Calculated properties

rVV10 predicts that monoclinic C$_2$H$_6$Cd (P2$_1$/c, No. 14) has a conduction-band effective mass of 0.87 m_e.

DFT (r2SCAN) predicts that Y4SnTe4 (C2/m) (-0.75% biaxial strain in the (100) plane) has a density of states within about 0.2 eV of the Fermi energy of 0.073 states/eV per atom, an E$_{strained}$ − E$_{unstrained}$ of 0.937 meV atom⁻¹ and a mean in-plane stress σ$_∥$ (positive = tensile) of -0.571 GPa.